Simulation summary

According to HSE06, the Mn-Zn compound MnZn<sub>5</sub> (Cmmm) has a formation energy per atom of 0.0 eV atom⁻¹.

At the r²SCAN level, the W-Au-Zn compound W<sub>2</sub>Au<sub>3</sub>Zn (P4/mmm) shows a density of 17.68 g/cm³, a ⟨d<sub>NN</sub>⟩ of 2.779 Å, a length of lattice vector a of 2.779 Å, a cell parameter along the c axis of 12.45 Å and a mean distance d<sub>avg</sub> of the 12 nearest atoms from the Au site of 2.832 Å.

At the GFN1-xTB (tight binding) level, the indium gallium phosphide In<sub>2</sub>GaP<sub>3</sub> (Cmc2<sub>1</sub>) (remark: without LO-TO splitting) shows a top zone-centre optical mode of 361 1/cm.

At the LDA level, TiSnS3Se (Pm) (at 4 GPa) shows a D(E) averaged from about 0.2 eV below to about 0.2 eV above E<sub>F</sub> of 0.269 states/eV per atom.

At the r²SCAN level, orthorhombic perovskite potassium metaniobate (-1.6% biaxial strain in the (010) plane) shows a longest O–neighbour distance in the first coordination sphere of 1.965 Å and an out-of-plane strain normal to (010) of 0.990 %.

According to MACE-MPA-0 (machine-learned potential), tetragonal potassium azide has a formation energy per atom of -0.2 eV atom⁻¹. Experimentally, it has a formation enthalpy of -1.4 kJ/mol (298 K).

At the r²SCAN level, Mn2FeZn (P4/mmm) (remark: doubtful: it relaxed to a cell whose proportions differ from the given one's by over 8%) shows a D(E) averaged from about 0.2 eV below to about 0.2 eV above E<sub>F</sub> of 0.412 states/eV per atom, a ⟨v<sub>F</sub>⟩ of 4.129 10⁵ m/s, a spin polarization near E<sub>F</sub> of -51.83 %, a Voigt–Reuss–Hill shear modulus of 75.66 GPa, an E<sub>VRH</sub> of 188.0 GPa and a C<sub>11</sub> of 184.7 GPa.

At the AK13 level, CsNaAsH (P3m1) shows a direction-averaged optical dielectric constant of 3.409 and a static refractive index n(0) averaged over directions of 1.847.

At the PBEsol level, CaPd<sub>2</sub>AsP<sub>3</sub> (Imm2) (+2.4% biaxial strain in the (001) plane) shows a computed bandgap of 0.0 eV.

At the HSE06 level, the V-Sn compound V<sub>2</sub>Sn (I4/mmm) (+1% biaxial strain in the (100) plane) shows a D(E) averaged from about 0.2 eV below to about 0.2 eV above E<sub>F</sub> of 0.432 states/eV per atom, a ⟨v<sub>F</sub>⟩ of 4.567 10⁵ m/s, an E(ε) − E(0) of 2.156 meV atom⁻¹ and a mean in-plane stress σ<sub>∥</sub> (positive = tensile) of 2.315 GPa.

At the HSE06+D3(BJ) level, tantalum(IV) fluoride (I4/mmm) shows an average volume per atom of 13 Å3/atom.

According to PBEsol, ordered Sn<sub>0.25</sub>Si<sub>0.25</sub>Ge<sub>0.5</sub> (P-4m2) (at 1 GPa) has an average volume per atom of 24 Å3/atom.

At the TASK level, Ag<sub>2</sub>HgSiTe<sub>4</sub> (I-42m) shows a hole effective mass (harmonic mean over directions) of 0.179 m_e.

According to r2SCAN+D3(BJ)-ATM, TiAsPS<sub>6</sub> (R3) has a m<sub>e</sub>* of 2.30 m_e.

At the r2SCAN-L level, Ti<sub>2</sub>Ge<sub>3</sub>C<sub>5</sub> (P3m1) shows an average volume per atom of 13 Å3/atom.

According to PBEsol, CdGaAlSTeSe<sub>2</sub> (P1) has a bulk modulus of 35 GPa.

According to GLLB-SC, CuAu-ordered Ga<sub>0.5</sub>Al<sub>0.5</sub>As has a computed minimum direct band gap of 1.863 eV.

At the PBEsol level, paramontroseite vanadium(IV) oxide (Pnma) (+5.4% shear strain between [001] and [100]) shows a computed bandgap of 0.0 eV. Experiment gives unstrained VO2 (phase not stated) a band gap of 0.6 eV (insulating phase).

According to r²SCAN, the calcium aluminum arsenide CaAl<sub>2</sub>As<sub>2</sub> (R-3m) (remark: without LO-TO splitting) has a top zone-centre optical mode of 430 1/cm.

According to LDA, CaO (P63/mmc) (+1.5% biaxial strain in the (0001) plane, other dimensions held) has an E(ε) − E(0) of 5.620 meV atom⁻¹ and a mean in-plane stress σ<sub>∥</sub> (positive = tensile) of 4.470 GPa.

According to TM, Be3ZnS2Se2 (R3m) (-1.5% biaxial strain in the (0001) plane) has an E(ε) − E(0) of 4.233 meV atom⁻¹ and a mean in-plane stress σ<sub>∥</sub> (positive = tensile) of -2.778 GPa.

According to PET-MAD-S 1.6 (machine-learned potential), the tantalum molybdenum indium carbide TaMoInC (P-6m2) has a formation energy per atom of -0.3 eV atom⁻¹.

At the HSE06 level, the W-Rh-Sn compound WRh<sub>6</sub>Sn (P4/mmm) shows a D(E) averaged from about 0.2 eV below to about 0.2 eV above E<sub>F</sub> of 0.381 states/eV per atom.

According to AM05, AlB3SbAs3 (Pm) (remark: doubtful) has a m<sub>e</sub>* of 0.29 m_e.

At the HSE06 level, the Ba-Pd compound Ba<sub>2</sub>Pd (I4/mmm) (on the lattice of Sr2Pd) shows a lowest zone-center optical phonon frequency (negative if imaginary) of 36.39 1/cm.

According to HSE06, ordered ZnSnAs<sub>1.5</sub>Sb<sub>0.5</sub> (C2) (-2.4% biaxial strain in the (001) plane) has an average volume per atom of 26 Å3/atom.

According to HSE06, LiNbO3-type zinc tin trioxide (R3c) (+4.5% uniaxial strain along [1-100], other dimensions held) has a computed minimum direct band gap of 2.720 eV. Measurements on unstrained ZnSnO3 (R3c) find a band gap of 3.4 eV.

According to r²SCAN, full-Heusler MnRh<sub>2</sub>Si (remark: without LO-TO splitting) has a top zone-centre optical mode of 271 1/cm.

According to GW (G0W0@r2SCAN), Na8Se3S (Pm-3m) has a computed bandgap of 4.0 eV.

At the PBEsol level, CuNb<sub>2</sub>S<sub>5</sub>O (P1) (+4.5% uniaxial strain along [010], other dimensions held) shows a D(E) averaged from about 0.2 eV below to about 0.2 eV above E<sub>F</sub> of 0.290 states/eV per atom, an E(ε) − E(0) of 10.70 meV atom⁻¹ and a uniaxial stress (+ tensile, − compressive) of 3.667 GPa.

According to r²SCAN, the rubidium vanadium selenide Rb<sub>3</sub>VSe<sub>4</sub> (I-43m) has a hole effective mass (harmonic mean over directions) of 1.205 m_e.

According to r²SCAN, magnesium metastannate (Pnma) has a lowest zone-center optical phonon frequency (negative if imaginary) of -146.7 1/cm.